DFT results

compound; space group; system; theory; remark; result
alpha-quartz SiO₂; -; S on the O site complexed with interstitial H, charge 0, spin 1/2, about C1 symmetry, nucleus: O with 2 Si at 1.61 Å, 2.45 Å from the atom with the most spin; HSE06; this charge is never the stable one; "¹⁷O A-tensor eigenvalue of smallest magnitude -2.81 MHz; ¹⁷O principal hyperfine coupling constant (middle by magnitude) -2.91 MHz; oxygen-17 hyperfine interaction tensor eigenvalue farthest from zero -9.88 MHz; core-polarisation term of the isotropic ¹⁷O HFCC 1.54 MHz"
Ar solute at the Σ13 (431)/[-111] symmetrical tilt grain boundary of bcc Mo; -; substituted for the most compressed Mo atom, one solute atom per 1.01 nm² of grain boundary; r2SCAN; this method missed its lab check; energy change on moving the solute from a substitutional site in bulk Mo to the segregation site -1.11 eV
initially bare tetragonal SrTiO3(001), TiO2-ended, after replacing 5.0 O per nm² by S; -; reaction O(surface) + H2S(g) → S(surface) + H2O(g), periodic surface cell, 1.21 nm² in area; r²SCAN+rVV10; "not checked against measurements; a rebuilt layer, which a real surface needn't reach"; "mean reaction energy between zero coverage and this coverage 0.01 eV; coverage-averaged reaction energy, 2.5 nm⁻² → this coverage 0.21 eV"
an extra Y atom in amorphous sp²-bonded BN; -; charge +1, Fermi level at mid-gap, mean over cells' lowest sites; HSE06 on r²SCAN geometries; "not checked against measurements; the glass is a bond-switching model; the glass settled further in some cells"; solution energy referenced to the isolated Y atom -6.22 eV
a shorted capacitor of wurtzite ZnO (0001) between Mo-ended MoN(0001) electrodes; -; 8 cation planes thick, NiAs-type MoN strained to fit the film, single domain; RPBE on r²SCAN+rVV10 geometries; "the same calculation in HSE06 missed its lab check; an interface reacted; a band edge is near the Fermi level in r2SCAN+rVV10, so carriers may spill into the film"; "electron Schottky barrier height with polarization pointing away from the interface -0.81 eV; n-type Schottky barrier with polarisation pointing towards the interface -1.09 eV; Φp (P pointing away from the interface) 1.72 eV; Φp (P pointing toward the interface) 2.00 eV"
wurtzite AlN; P63mc; Ge on Al's site next to Hf on Al's site, charge -2, atom: N with 3 Al at 1.78 to 1.95 Å and 1 Hf at 2.01 Å, 2.0 Å from the defect; r²SCAN ΔSCF; such values missed their lab check; "change in nitrogen 1s binding energy from its perfect-crystal value -2.57 eV; N 1s initial-state CLS vs. defect-free bulk -2.32 eV; final-state term of the N 1s CLS (referenced to the defect-free bulk) -0.25 eV"
single Ga atom adsorbed on a free-standing 1H-MoS₂ monolayer containing one substitutional Re at one Mo site; -; relaxed adsorption geometry; r²SCAN+rVV10; this method missed its lab check; distance from the sheet's mid-plane 3.39 Å
H interstitial in amorphous In-Si-O (In:Si = 14:1); -; averaged across sites, EF at the CBM, relative to half the H₂ energy; HSE06 (relaxed in HSE06); "a learned potential made the glass; not checked against measurements; some of its traps are shallow in r2SCAN, and may ionise in a larger cell"; formation energy in charge state -1 1.13 eV